[scalar-relativistic LDA] isolated system of one neutral aluminum atom and one neutral chlorine atom, lowest state found, head-on (180° c.m. scattering), c.m. energies (remark: not checked against measurements): distance of closest approach at 1 eV = 1.520 Å, distance of closest approach at 3 eV = 1.471 Å, distance of closest approach at 10 eV = 1.350 Å, distance of closest approach at 30 eV = 1.163 Å, distance of closest approach at 100 eV = 0.870 Å, distance of closest approach at 300 eV = 0.620 Å
[scalar-relativistic CCSD(T)] isolated system of one neutral ruthenium atom and one neutral palladium atom, lowest state found, head-on (180° c.m. scattering), c.m. energies (remark: not checked against measurements): distance of closest approach at 30 eV = 1.389 Å, distance of closest approach at 100 eV = 1.138 Å, distance of closest approach at 300 eV = 0.916 Å, distance of closest approach at 1000 eV = 0.694 Å, distance of closest approach at 3000 eV = 0.4947 Å
[scalar-relativistic CCSD(T)] isolated system of one neutral arsenic atom and one neutral ruthenium atom, lowest state found, head-on (180° c.m. scattering), c.m. energies (remark: not checked against measurements): distance of closest approach at 1 eV = 1.731 Å, distance of closest approach at 3 eV = 1.669 Å, distance of closest approach at 10 eV = 1.533 Å, distance of closest approach at 30 eV = 1.345 Å, distance of closest approach at 100 eV = 1.104 Å, distance of closest approach at 300 eV = 0.866 Å
[scalar-relativistic Hartree-Fock] isolated system of one neutral fluorine atom and one neutral nickel atom, lowest state found, head-on (180° c.m. scattering), c.m. energies (remark: not checked against measurements): distance of closest approach at 1 eV = 1.401 Å, distance of closest approach at 3 eV = 1.338 Å, distance of closest approach at 10 eV = 1.203 Å, distance of closest approach at 30 eV = 1.020 Å, distance of closest approach at 100 eV = 0.781 Å, distance of closest approach at 300 eV = 0.573 Å